First-principles data

compound, system, method, remark, result
SiO2(101) surface (α-cristobalite) bearing 4.9 OH/nm² as single silanols, "reaction O-HfCl3* + Me2NNH2 → O-HfCl2(NHNMe2)* + HCl (co-reactant's ligand exchange; following O-H* + HfCl4 → O-HfCl3* + HCl; the grafted Hf is bonded to one O and one OH of the surface), 1.63 nm² cell", ωB97M-V//r2SCAN+rVV10, r2SCAN+rVV10 missed its lab check on barriers; a barrierless path may exist; a lower path may exist; the saddle may be that of another motion, barrier height referenced to the adsorbed state 1.08 eV; transition state energy with respect to the isolated reactants -0.20 eV; reverse barrier relative to an intermediate state 0.34 eV; overall kinetic barrier for reaction and desorption (largest cumulative climb between any state and a later one) 1.44 eV
"bare Si(100), with buckled dimers (p(2×2))", "reaction HfCp(NMe2)3 → Hf(C5H5)(NMe2)2* + NMe2* (dissociative adsorption), 1.18 nm² cell", HSE06-D3(BJ)//r2SCAN+rVV10, r2SCAN+rVV10 missed its lab check on barriers; a barrierless path may exist; a higher saddle may lie on the way; a lower path may exist; the saddle covers only a later part of the step, "E_a from the start of the path 0.12 eV; transition state energy with respect to the isolated reactants -2.42 eV; ΔE‡_rev 0.68 eV; overall activation energy, largest rise from any state to a later one 0.12 eV"
amorphous Si3N4 with surface densities of 4.3 NH2 and 4.3 NH per nm², "reaction [C5H8O2]H* + RuO4 → [C5H8O2]ORuO2(OH)* at a full inhibitor layer of pivalic acid (bound by tBuCOOH + NH2* → C5H9O2* + NH3; 3.4 per nm²), 1.16 nm² cell", optB88-vdW//r2SCAN+rVV10, not checked against measurements; an unconfirmed saddle; its edge-sharing tetrahedra may be unusually reactive; its electronic state is in doubt; one patch of a glass that a learned potential made; the slab has a lower form, surface reaction barrier starting from the adsorbed state 1.31 eV
monoclinic HfO2(-111) with hydroxyl coverages of 2.3 OH/nm² (terminal) and 2.3 OH/nm² (bridging), "reaction O-MoCl4* + H2O → O-MoCl3(OH)* + HCl (co-reactant's ligand exchange; following O-H* + MoCl5 → O-MoCl4* + HCl; the grafted Mo is bonded to two O of the surface), 1.31 nm² cell", RPBE//r2SCAN+rVV10, r2SCAN+rVV10 missed its lab check on barriers; a higher saddle may lie on the way; the barrier may be largely the molecule's release from another site, barrier height referenced to the adsorbed state 1.82 eV; transition state energy with respect to the isolated reactants 0.98 eV; reverse barrier from the adsorbed products 0.67 eV
TiN(111) + 1 ML O (next-layer N sites) + 1/3 ML H (on O), "reaction Ru(chd)(CO)3 → Ru(chd)(CO)2* + CO (Ru(chd)(CO)3 = tricarbonyl(1,3-cyclohexadiene)ruthenium), 0.93 nm² cell", RPBE//r2SCAN+rVV10, r2SCAN+rVV10 missed its lab check on barriers, surface reaction barrier starting from the adsorbed state 1.59 eV; TS energy relative to separated reactants 1.85 eV
H-terminated Si0.5Ge0.5(100)-(2×1) surface with one H per dimer atom, "etch step (*Si)2(*SiH)GeF + HF(g) → (*Si)(*SiH)GeF2 + *SiH (HF breaking the Ge-Si back bond), at a site where one Ge atom starts bonded to F at 1.76, Si at 2.40, Si at 2.41, Si at 2.45 Å, 1.22 nm² cell", rev-vdW-DF2//r2SCAN+rVV10, r2SCAN+rVV10 missed its lab check on barriers; one random arrangement of the alloy, E(TS) − E(adsorbed state) 1.75 eV; TS energy relative to separated reactants 1.24 eV; activation barrier in the reverse direction 1.29 eV